DD-PBE0 on HSE06 geometries run on c-silicon, pair made of substitutional Pt and substitutional Sn (Pt_Si–Sn_Si), charge +1, spin 1/2, about Cs symmetry, nucleus: Pt with 3 Si at 2.34 to 2.35 Å and 1 Sn at 2.59 Å, part of the defect, 2.35 Å from the atom with the most spin (remark: transition-metal guests' couplings missed their lab check; the orbital term is left out, and may be large) finished: axial component (A∥ − A_iso)/2 of the ¹⁹⁵Pt hyperfine tensor = 235 MHz